First-principles data

a-In–Ga–Zn–O with cation ratio In:Ga:Zn = 1:1:2, O atom (bonded to 2 In and 2 Zn; 2.59 Å from the defect) at an O vacancy holding one H (charge +1; as H on metal; the missing O was bonded to 2 In and 2 Zn; nearest metals Zn at 1.8 Å, In at 2.1 Å, In at 2.3 Å, Zn at 2.5 Å and In at 3.1 Å) by LAK on r2SCAN geometries (remark: such values missed their lab check; a learned potential made the glass) => C_Q(¹⁷O) 1.66 MHz
amorphous In-Zn mixed oxide with a molar In-to-Zn ratio of 5:1, O atom (bonded to 3 In; 3.21 Å from the defect) at an O vacancy holding one H (charge +1; as H on metal; the missing O was bonded to 4 In; nearest metals In at 2.2 Å, In at 2.3 Å, In at 2.5 Å, In at 2.7 Å and Zn at 2.9 Å) by r2SCAN meta-GGA (remark: such values missed their lab check; a learned potential made the glass) => C_Q(¹⁷O) 4.78 MHz, η (EFG) 0.41